{"compound": "BaAu3Ge", "space_group": "#129", "method": "r2SCAN", "mean Bader charge on barium atoms [e]": 1.39, "mean Bader charge on gold atoms [e]": -0.54, "mean Bader charge on germanium atoms [e]": 0.23}
{"compound": "Na2LiLaCl6", "space_group": "R3", "method": "r²SCAN+rVV10", "mean Bader charge on sodium atoms [e]": 0.88, "mean Bader charge on lithium atoms [e]": 0.92, "mean Bader charge on lanthanum atoms [e]": 2.12, "mean Bader charge on chlorine atoms [e]": -0.80}
{"compound": "Hf3Zr3AlBi2", "space_group": "#189", "method": "r2SCAN", "mean Bader charge on hafnium atoms [e]": 0.68, "mean Bader charge on zirconium atoms [e]": 0.99, "mean Bader charge on aluminum atoms [e]": -1.58, "mean Bader charge on bismuth atoms [e]": -1.72}
{"compound": "VFeP", "space_group": "#62", "method": "r2SCAN", "mean Bader charge on vanadium atoms [e]": 1.19, "mean Bader charge on iron atoms [e]": -0.03, "mean Bader charge on phosphorus atoms [e]": -1.16}
{"compound": "CuAg8In2", "space_group": "#12", "method": "r2SCAN", "mean Bader charge on copper atoms [e]": 0.12, "mean Bader charge on silver atoms [e]": -0.11, "mean Bader charge on indium atoms [e]": 0.37}
{"compound": "NaLiBaGeS4", "space_group": "I-4", "method": "r2SCAN", "mean Bader charge on sodium atoms [e]": 0.85, "mean Bader charge on lithium atoms [e]": 0.89, "mean Bader charge on barium atoms [e]": 1.52, "mean Bader charge on germanium atoms [e]": 1.45, "mean Bader charge on sulfur atoms [e]": -1.18}
{"compound": "C4H7NO4", "space_group": "#15", "method": "r²SCAN+rVV10", "mean Bader charge on carbon atoms [e]": 0.94, "mean Bader charge on hydrogen atoms [e]": 0.35, "mean Bader charge on oxygen atoms [e]": -1.26, "mean Bader charge on nitrogen atoms [e]": -1.17}
{"compound": "PtC10N2H8Cl4", "space_group": "#2", "method": "r²SCAN+rVV10", "mean Bader charge on nitrogen atoms [e]": -1.27, "mean Bader charge on hydrogen atoms [e]": 0.12, "mean Bader charge on platinum atoms [e]": 0.71, "mean Bader charge on carbon atoms [e]": 0.23, "mean Bader charge on chlorine atoms [e]": -0.37}
{"compound": "tetragonal SnP", "method": "r2SCAN", "mean Bader charge on tin atoms [e]": 0.90, "mean Bader charge on phosphorus atoms [e]": -0.90}
{"compound": "La3CoGa3", "space_group": "#12", "method": "r2SCAN", "mean Bader charge on lanthanum atoms [e]": 1.17, "mean Bader charge on cobalt atoms [e]": -0.52, "mean Bader charge on gallium atoms [e]": -1.00}
{"compound": "Rb3In3SnO8", "space_group": "#166", "method": "r2SCAN", "mean Bader charge on rubidium atoms [e]": 0.85, "mean Bader charge on indium atoms [e]": 1.90, "mean Bader charge on tin atoms [e]": 2.45, "mean Bader charge on oxygen atoms [e]": -1.33}
{"compound": "LiPd2Tl", "space_group": "#139", "method": "r2SCAN", "mean Bader charge on lithium atoms [e]": 0.86, "mean Bader charge on palladium atoms [e]": -0.49, "mean Bader charge on thallium atoms [e]": 0.13}
{"compound": "Mg2Pd3", "space_group": "#12", "method": "r2SCAN", "mean Bader charge on magnesium atoms [e]": 1.59, "mean Bader charge on palladium atoms [e]": -1.06}
{"compound": "MnPd3Sn", "space_group": "#15", "method": "r2SCAN", "mean Bader charge on manganese atoms [e]": 0.92, "mean Bader charge on palladium atoms [e]": -0.52, "mean Bader charge on tin atoms [e]": 0.64}
{"compound": "CaPdZn11", "space_group": "C2/m", "method": "r2SCAN", "mean Bader charge on calcium atoms [e]": 1.37, "mean Bader charge on palladium atoms [e]": -0.83, "mean Bader charge on zinc atoms [e]": -0.05}
{"compound": "Y3ZrAl8", "space_group": "#160", "method": "r2SCAN", "mean Bader charge on yttrium atoms [e]": 1.38, "mean Bader charge on zirconium atoms [e]": 0.96, "mean Bader charge on aluminum atoms [e]": -0.64}